At the CCSD(T)//ωB97X-D3(BJ) level, the gas-phase ion-pair formation e⁻ + Te(NHMe)(NEtMe) → Te(NEtMe)⁻ + NHMe⁺ (rearranged) + e⁻ (remark: not checked against measurements) shows a thermodynamic threshold energy at 0 K of 6.30 eV.
At the PBE0-D3(BJ)//ωB97X-D3(BJ) level, the gas-phase dissociative ionization e⁻ + Co(vtms)(CO)2(NO) → Co(vtms)(CO)2 + NO⁺ + 2 e⁻ (vtms: vinyltrimethylsilane) (remark: not checked against measurements) shows a thermodynamic threshold energy at 0 K of 10.89 eV.
According to CCSD(T)//ωB97X-D3(BJ), the ion-pair process e⁻ + WOCl4(AsH3) → [WOCl4]⁻ + [AsH3]⁺ + e⁻ (gas phase) (remark: not checked against measurements; some of this molecule's thresholds have a large triples correction) has a thermodynamic threshold energy at 0 K of 6.31 eV.
At the ωB97M-V//ωB97X-D3(BJ) level, the gas-phase dissociative electron attachment e⁻ + YCp2Br → YCpBr⁻ + Cp (remark: not checked against measurements) shows a thermodynamic threshold energy at 0 K of 3.76 eV.
At the CCSD(T)//ωB97X-D3(BJ) level, the gas-phase dissociative ionization e⁻ + AlMe(NiPr2) → Al(NiPr2)⁺ + CH3 + 2 e⁻ (remark: not checked against measurements) shows a thermodynamic threshold energy at 0 K of 9.12 eV.
At the CCSD(T)//ωB97X-D3(BJ) level, SnCl2(NCO)⁻ formation by electron attachment to gas-phase SnCl3(NCO) with loss of a neutral chlorine atom (remark: not checked against measurements) shows a thermodynamic threshold energy at 0 K of -0.62 eV.
At the CCSD(T)//ωB97X-D3(BJ) level, the gas-phase ion-pair formation e⁻ + SiMe2F(NHSiMe3) → SiMe2(NHSiMe3)⁺ + F⁻ + e⁻ (remark: not checked against measurements) shows a thermodynamic threshold energy at 0 K of 9.08 eV.
According to ωB97M-V//ωB97X-D3(BJ), the gas-phase dissociative ionization e⁻ + As(NEt2)2(OH) → As(NEt2)(OH) + NEt2⁺ (rearranged) + 2 e⁻ (remark: not checked against measurements) has a thermodynamic threshold energy at 0 K of 7.61 eV.
At the ωB97M-V//ωB97X-D3(BJ) level, the gas-phase dissociative electron attachment e⁻ + V(OH)(OEt)3 → V(OEt)3⁻ + OH (remark: not checked against measurements) shows a thermodynamic threshold energy at 0 K of 2.99 eV.
According to PBE0-D3(BJ)//ωB97X-D3(BJ), the gas-phase dissociative ionization e⁻ + Mo(C2Me2)(CO)5 → Mo(C2Me2)(CO)4 + CO⁺ + 2 e⁻ (C2Me2: 2-butyne) (remark: not checked against measurements) has a thermodynamic threshold energy at 0 K of 14.95 eV.
At the CCSD(T)//ωB97X-D3(BJ) level, the gas-phase ion-pair formation e⁻ + SbCl2(NEt2) → SbCl(NEt2)⁺ + Cl⁻ + e⁻ (remark: not checked against measurements) shows a thermodynamic threshold energy at 0 K of 6.54 eV.
At the CCSD(T)//ωB97X-D3(BJ) level, the gas-phase dissociative ionization e⁻ + NEtMe2 → NMe2⁺ (rearranged) + C2H5 + 2 e⁻ (parent molecule: ethyldimethylamine) shows a thermodynamic threshold energy at 0 K of 9.04 eV.
At the B2GP-PLYP-D3(BJ)//ωB97X-D3(BJ) level, electron-impact ion-pair formation from gas-phase Nb(C(CH3)3)F4, e⁻ + Nb(C(CH3)3)F4 → NbF4⁻ + (CH3)3C⁺ + e⁻ (remark: not checked against measurements) shows a thermodynamic threshold energy at 0 K of 7.24 eV.
At the B2GP-PLYP-D3(BJ)//ωB97X-D3(BJ) level, the gas-phase ion-pair formation e⁻ + TePhCl → TeCl⁻ + Ph⁺ + e⁻ (remark: not checked against measurements) shows a thermodynamic threshold energy at 0 K of 8.67 eV.
According to CCSD(T)//ωB97X-D3(BJ), the gas-phase dissociative electron attachment e⁻ + InF3(SMe2) → InF2(SMe2)⁻ + F (remark: not checked against measurements) has a thermodynamic threshold energy at 0 K of 2.13 eV.
At the CCSD(T)//ωB97X-D3(BJ) level, the gas-phase electron-impact dissociative ionization MoCl5(NH2) + e⁻ → NH2⁺ + MoCl5 + 2e⁻ (remark: not checked against measurements; some of this molecule's thresholds have a large triples correction) shows a thermodynamic threshold energy at 0 K of 12.74 eV.
According to PBE0-D3(BJ)//ωB97X-D3(BJ), the gas-phase dissociative electron attachment e⁻ + CoF(iPr-amd) → CoF + iPr-amd⁻ (iPr-amd: N,N'-diisopropylacetamidinato) (remark: not checked against measurements; a ground state's spin is unsure) has a thermodynamic threshold energy at 0 K of 2.27 eV.
According to B2GP-PLYP-D3(BJ)//ωB97X-D3(BJ), electron-impact ion-pair formation from gas-phase MgH(NiPr2) yielding MgH⁻ and rearranged NiPr2⁺ (remark: not checked against measurements) has a thermodynamic threshold energy at 0 K of 7.00 eV.
According to ωB97M-V//ωB97X-D3(BJ), the gas-phase dissociative electron attachment e⁻ + NbF4(NHtBu) → NbF4⁻ + NHtBu (remark: not checked against measurements) has a thermodynamic threshold energy at 0 K of 1.61 eV.
According to B2GP-PLYP-D3(BJ)//ωB97X-D3(BJ), the gas-phase dissociative electron attachment e⁻ + Co(CO)2(NO)(thf) → Co(CO)(NO)(thf)⁻ (as loosely held pieces) + CO (thf: tetrahydrofuran) (remark: not checked against measurements) has a thermodynamic threshold energy at 0 K of 0.55 eV.
At the CCSD(T)//ωB97X-D3(BJ) level, the gas-phase dissociative ionization e⁻ + PMe2(OtBu) → PMe(OtBu)⁺ + CH3 + 2 e⁻ (remark: not checked against measurements) shows a thermodynamic threshold energy at 0 K of 9.81 eV.
According to CCSD(T)//ωB97X-D3(BJ), the gas-phase ion-pair formation e⁻ + GeMe2(NMe2) → GeMe(NMe2)⁺ + CH3⁻ + e⁻ (remark: not checked against measurements) has a thermodynamic threshold energy at 0 K of 9.25 eV.
According to ωB97M-V//ωB97X-D3(BJ), the gas-phase dissociative ionization e⁻ + ScCl3(NMe3) → ScCl2(NMe3) + Cl⁺ + 2 e⁻ (remark: not checked against measurements) has a thermodynamic threshold energy at 0 K of 18.34 eV.
According to ωB97M-V//ωB97X-D3(BJ), the gas-phase ion-pair formation e⁻ + BMe2(CH2Ph) → BMe(CH2Ph)⁺ (rearranged) + CH3⁻ + e⁻ (remark: not checked against measurements) has a thermodynamic threshold energy at 0 K of 9.98 eV.
According to B2GP-PLYP-D3(BJ)//ωB97X-D3(BJ), the gas-phase ion-pair formation e⁻ + AsCl2(OiPr) → AsCl2⁻ + OiPr⁺ (rearranged) + e⁻ (remark: not checked against measurements; a ground state's spin is unsure) has a thermodynamic threshold energy at 0 K of 7.22 eV.
According to r2SCAN-D4//ωB97X-D3(BJ), the gas-phase dissociative ionization e⁻ + W(CO)5(SMe2) → W(CO)5⁺ + Me2S + 2 e⁻ (remark: not checked against measurements) has a thermodynamic threshold energy at 0 K of 10.15 eV.
According to B2GP-PLYP-D3(BJ)//ωB97X-D3(BJ), the gas-phase dissociative ionization e⁻ + SeCl(OSiMe3) → Se(OSiMe3) + Cl⁺ + 2 e⁻ (remark: not checked against measurements) has a thermodynamic threshold energy at 0 K of 15.45 eV.
According to ωB97M-V//ωB97X-D3(BJ), the gas-phase dissociative ionization e⁻ + Co(MeCp)(C4H6) → Co(C4H6) + MeCp⁺ + 2 e⁻ (ligand: butadiene) (remark: not checked against measurements; the double hybrid and the other functionals disagree; a ground state's spin is unsure) has a thermodynamic threshold energy at 0 K of 11.84 eV.
At the CCSD(T)//ωB97X-D3(BJ) level, the gas-phase dissociative electron attachment e⁻ + As(SMe)3 → As(SMe)2 + SMe⁻ (remark: not checked against measurements) shows a thermodynamic threshold energy at 0 K of 0.66 eV.
According to CCSD(T)//ωB97X-D3(BJ), the gas-phase dissociative ionization e⁻ + Mg(OH)(acac) → Mg(acac)⁺ + OH + 2 e⁻ (acac: acetylacetonato) (remark: not checked against measurements) has a thermodynamic threshold energy at 0 K of 10.89 eV.
At the r2SCAN-D4//ωB97X-D3(BJ) level, the gas-phase dissociative ionization e⁻ + Hf(OMe)4(NMe3) → Hf(OMe)4⁺ + NMe3 + 2 e⁻ (remark: not checked against measurements) shows a thermodynamic threshold energy at 0 K of 9.50 eV.
At the r2SCAN-D4//ωB97X-D3(BJ) level, the gas-phase ion-pair formation e⁻ + PdCpH → PdCp⁺ + H⁻ + e⁻ (remark: not checked against measurements) shows a thermodynamic threshold energy at 0 K of 8.67 eV.